Computed values

Within PET-MAD-S 1.6 (machine-learned potential), monoclinic ordered Cd2Ge0.5Si0.5O4 (P2/m) ((010) plane strained biaxially by +0.8%) is found to have a ΔE vs. the undeformed cell of 1.667 meV atom⁻¹ and a direction-averaged in-plane stress σip (positive for tension) of 2.967 GPa.
Ca2ZnNSb (P21/m) (-1% biaxial strain in the (100) plane) was studied in DFT-PBEsol, where its ΔE vs. the undeformed cell equals 1.583 meV atom⁻¹ and its direction-averaged in-plane stress σip (positive for tension) equals -1.139 GPa.
monoclinic C2HgN2Se2 (P21/c) (uniaxial strain ε = -1% along [010]) was studied in r2SCAN+D3(BJ), where its ΔE vs. the undeformed cell equals 0.083 meV atom⁻¹ and its uniaxial stress σ (positive in tension) equals -0.128 GPa.
cubic Rb3CrTe4 (I-43m) ((001) plane strained biaxially by -1%) was studied in MACE-MPA-0 (machine-learned potential), where its ΔE vs. the undeformed cell equals 0.661 meV atom⁻¹ and its direction-averaged in-plane stress σip (positive for tension) equals -0.241 GPa.
tetragonal Cu4AgAl5 (P4/mmm) (uniaxial strain ε = -1.2% along [110]) was studied in PET-OMAD-S (machine-learned potential), where its ΔE vs. the undeformed cell equals 0.621 meV atom⁻¹ and its uniaxial stress σ (positive in tension) equals -1.031 GPa.
triclinic Pd8Ni3Pt (P1) (+1.6% strain along [100], no Poisson relaxation) was studied in PET-OMat-S (machine-learned potential), where its ΔE vs. the undeformed cell equals 2.377 meV atom⁻¹ and its uniaxial stress σ (positive in tension) equals 3.230 GPa.
Within PET-OMat-S (machine-learned potential), monoclinic Mn2FePtNi8 (Cm) ((100) plane strained biaxially by -1.6%) is found to have a ΔE vs. the undeformed cell of 6.890 meV atom⁻¹ and a direction-averaged in-plane stress σip (positive for tension) of -5.973 GPa.
Within DFT-PBEsol, monoclinic RuFeP4 (P2/m) (+2% (001) biaxial strain, out-of-plane dimension fixed) is found to have a ΔE vs. the undeformed cell of 15.93 meV atom⁻¹ and a direction-averaged in-plane stress σip (positive for tension) of 9.213 GPa.